Simulation summary

r2SCAN meta-GGA predicts that ClCu$_2$O$_2$ (space group P2$_1$/m) has a formation energy per atom of -0.62 eV per atom.

r2SCAN meta-GGA predicts that K4Cu2Sb3Te8 (space group R3m) has a formation energy per atom of -0.56 eV per atom.

r2SCAN meta-GGA predicts that BeN$_4$V$_2$ (space group I$\bar{4}$2d) has a formation energy per atom of -0.83 eV per atom.

r2SCAN meta-GGA predicts that AsCCa$_2$Sc (space group P4/mmm) has a formation energy per atom of -0.66 eV per atom.

r²SCAN+U gives Na2Fe3O5 (space group P-3m1) a formation energy per atom of -1.70 eV per atom.

HSE06 hybrid DFT gives AuNaS$_2$ (space group Amm2) (spin-unpolarized) a formation energy per atom of -0.52 eV per atom.

HSE06 hybrid DFT gives CaN$_2$Th (space group I4$_1$/amd) a formation energy per atom of -1.47 eV per atom.

r2SCAN meta-GGA gives B$_{12}$Zr (space group Fm$\bar{3}$m) a formation energy per atom of -0.23 eV per atom.

r2SCAN meta-GGA gives Lu2ReOs3 (space group P63/mmc) (no spin) a formation energy per atom of -0.40 eV per atom.

Measurements on Cl3Fe (R-3) find a formation enthalpy of -96.4 kcal/mol (291 K). r²SCAN+U+rVV10 gives BiI3-type Cl$_3$Fe a formation energy per atom of -1.05 eV per atom.

r2SCAN meta-GGA predicts that B$_4$C$_4$Nb$_7$ (space group Immm) has a formation energy per atom of -0.76 eV per atom.

HSEsol gives BaNaP$_2$Sc (space group I$\bar{4}$m2) a formation energy per atom of -0.99 eV per atom.

r2SCAN meta-GGA gives Be$_3$Cu$_2$S$_4$ (space group P$\bar{4}$m2) a formation energy per atom of -0.78 eV per atom.

HSE06 hybrid DFT gives Lu2TeO6 (space group P-31c) a formation energy per atom of -2.50 eV per atom.

r2SCAN meta-GGA predicts that B$_6$C$_3$V$_{20}$ (space group Amm2) has a formation energy per atom of -0.50 eV per atom.

r²SCAN+rVV10 gives Cl$_4$CsRe (space group C2/c) a formation energy per atom of -1.23 eV per atom.

r2SCAN meta-GGA predicts that TmNiIn (space group P-62m) has a formation energy per atom of -0.56 eV per atom.

DFT (PBE) predicts that RuSSe (space group P2$_1$3) has a formation energy per atom of -0.47 eV per atom.

DFT (PBE) predicts that CuLiMn$_3$S$_4$ (space group Pban) has a formation energy per atom of -0.67 eV per atom.

r2SCAN meta-GGA gives OsScSi (space group Pnma) a formation energy per atom of -0.83 eV per atom.

r2SCAN meta-GGA predicts that orthorhombic AgInS$_2$ has a formation energy per atom of -0.57 eV per atom.

r²SCAN+rVV10 predicts that BiCs$_2$Sb$_2$Tl (space group R3m) has a formation energy per atom of -0.41 eV per atom.

r²SCAN+D4 gives ordered PI$_{3.5}$Cl$_{2.5}$O$_3$ (space group P1) a formation energy per atom of -0.83 eV per atom.

DFT (PBE) predicts that vacancy-ordered double perovskite Br$_6$Rb$_2$Sn (space group Fm$\bar{3}$m) has a formation energy per atom of -1.22 eV per atom.